Task: estimate the hybrid DFT (HSE06) result for As substituting for Mo in MoP2 (space group Cmc21) (8.33% As).
Answer: density of electronic states g(E) within roughly 0.4 eV on either side of the Fermi level 0.115 states/eV per atom

Q: What does HSE12s give for a Fe substitutional on Mn in tetragonal MnGaGe (space group P4/nmm) (1 in 8)?
A: The density of electronic states g(E) within roughly 0.4 eV on either side of the Fermi level is 0.264 states/eV per atom, the spin polarization near the Fermi level is -4.89 %, the cell spin magnetic moment is 29.05 μB and the maximum spin magnetic moment on a single atom is 4.101 μB.

Task: estimate the DFT (r2SCAN) result for monoclinic Sr3Ag2Ga7 (space group C2/m).
Answer: density of electronic states g(E) within roughly 0.4 eV on either side of the Fermi level 0.358 states/eV per atom

Q: What does DFT (PBEsol) give for a neutral Ag vacancy in cubic ZrAg3S4 (space group P-43m) (32-atom cell)?
A: The density of electronic states g(E) within roughly 0.4 eV on either side of the Fermi level is 0.691 states/eV per atom.

Task: estimate the DFT (r2SCAN) result for a neutral Ni-on-Cu antisite in NiCu2In (space group P4/mmm) (32-atom cell).
Answer: density of electronic states g(E) within roughly 0.4 eV on either side of the Fermi level 0.435 states/eV per atom

Task: estimate the HISS+SOC result for hexagonal zirconium ditelluride (space group P6_3mc).
Answer: density of electronic states g(E) within roughly 0.4 eV on either side of the Fermi level 0.195 states/eV per atom

Task: estimate the hybrid DFT (HSE06) result for monoclinic Zr2Ta3C5 (space group C2/m).
Answer: density of electronic states g(E) within roughly 0.4 eV on either side of the Fermi level 0.222 states/eV per atom

Q: What does hybrid DFT (HSE06) give for a Ta substitutional on Cr in rock-salt chromium nitride (space group Fm-3m) (1 in 16) (remark: not the ground state)?
A: The density of electronic states g(E) within roughly 0.4 eV on either side of the Fermi level is 0.102 states/eV per atom, the spin polarization near the Fermi level is -38.57 % and the maximum spin magnetic moment on a single atom is 2.616 μB.

Q: What does DFT (PBEsol) give for an Al substitutional on Sn in hexagonal PdAu6Sn (space group P-6m2) (1 in 6)?
A: The density of electronic states g(E) within roughly 0.4 eV on either side of the Fermi level is 0.336 states/eV per atom.

Q: What does HSEsol give for a neutral C interstitial in HfN (space group P63/mmc) (36-atom cell)?
A: The density of electronic states g(E) within roughly 0.4 eV on either side of the Fermi level is 0.196 states/eV per atom.

Q: What does DFT (LDA) give for an As substitutional on Bi in monoclinic Sc4BiS2 (space group P2_1/m) (1 in 4)?
A: The density of electronic states g(E) within roughly 0.4 eV on either side of the Fermi level is 0.624 states/eV per atom.

Q: What does rev-vdW-DF2 give for a Te substitutional on Se (next to 1 Mo and 2 Ti) in orthorhombic TiMo2NbSe8 (space group Pmm2) (1 in 16)?
A: The density of electronic states g(E) within roughly 0.4 eV on either side of the Fermi level is 0.630 states/eV per atom.

Q: What does DFT (r2SCAN) give for a P substitutional on N (site 1 of 4) in tetragonal HfNbCN (space group P4mm) (25% P)?
A: The density of electronic states g(E) within roughly 0.4 eV on either side of the Fermi level is 0.327 states/eV per atom.

Q: What does DFT (PBEsol) give for a W substitutional on Cr in trigonal CrTi2MoN4 (space group P3m1) (1 in 4)?
A: The density of electronic states g(E) within roughly 0.4 eV on either side of the Fermi level is 0.557 states/eV per atom.

Q: What does OFR2 give for a vanadium substitutional on Ti in MoSi2-type Ti2Pd (space group I4/mmm) (1 in 18)?
A: The density of electronic states g(E) within roughly 0.4 eV on either side of the Fermi level is 0.793 states/eV per atom.

Q: What does r2SCAN+rVV10 give for monoclinic Fe6Ga2Al (space group C2/m)?
A: The density of electronic states g(E) within roughly 0.4 eV on either side of the Fermi level is 0.392 states/eV per atom, the spin polarization near the Fermi level is -31.41 % and the maximum spin magnetic moment on a single atom is 2.720 μB.